Q: What does r2SCAN ΔSCF on r2SCAN+rVV10 geometries give for a surface F atom (bonded to Hf, and to Hf of the adsorbate; 2.1 Å below the adsorbate-free surface's top heavy atom; one of 2 alike) beside intact adsorbed HfCl4 on a-HfO2 with F coverage of 6.7 nm⁻² (coverage 0.84 per nm²) (remark: its lab check passed, but had no case like this; one small patch, and a learned potential made the glass; the surface is metastable, as it has a lower form; a bond of the surface opens)?
A: The core-level F 1s binding energy (from the vacuum level of the adsorbate-free surface, calibrated to one measured line) is 691.00 eV.